r2SCAN predicts that orthorhombic Zr<sub>3</sub>AlO (Cmcm, orthorhombic) ((001) biaxial strain, ε = +0.5%) has a cell parameter a of 3.407 Å, a lattice parameter b of 11.49 Å, a unit cell dimension c of 8.868 Å, a density of 6.061 g/cm3, an average nearest-neighbor distance ⟨d<sub>NN</sub>⟩ of 2.408 Å and a d<sub>min</sub>(Al–first shell) of 2.832 Å.
r2SCAN predicts that AlBPSb (Pm) (-2% biaxial strain in the (001) plane) has a cell parameter a of 6.078 Å, a lattice parameter b of 3.648 Å, a unit cell dimension c of 6.793 Å, a density of 4.202 g/cm3, an average nearest-neighbor distance ⟨d<sub>NN</sub>⟩ of 2.159 Å and a d<sub>min</sub>(B–first shell) of 1.958 Å.